monoclinic CuCsSbSe$_3$ (P2$_1$/m) / r²SCAN+rVV10 / Cs-site V$_{zz}$ -8.11 ×10²¹ V/m² / asymmetry parameter η of the Cs EFG tensor 0.94 / magnitude of the Cs quadrupole coupling constant 0.673 MHz / position of the highest-frequency peak in the cesium NQR spectrum 0.130 MHz / Cu-site V$_{zz}$ 4.25 ×10²¹ V/m² / asymmetry parameter η of the Cu EFG tensor 0.80
TlAg2GaS4 (I-4) / r²SCAN / minimum gallium–sulfur bond distance d$_{min}$ 2.29 Å / minimum silver–sulfur bond distance d$_{min}$ 2.54 Å / minimum thallium–sulfur bond distance d$_{min}$ 2.56 Å